DFT results

- BaPbTi$_2$O$_6$ (I4mm, #107), wavelength: 1550: at 1550 nm, r2SCAN carried to HSE06's gap by Miller's rule maximum phase-matched d$_{eff}$ at 1550 nm 7.66 pm/V, phase-matched second-harmonic figure of merit d_eff²/n³ at a fundamental wavelength of 1550 nm 4.91 pm²/V², powder SHG coefficient at 1550 nm 11.37 pm/V, NLO coefficient d at 1550 nm for parallel fundamental and second-harmonic polarizations in the optimum orientation 13.39 pm/V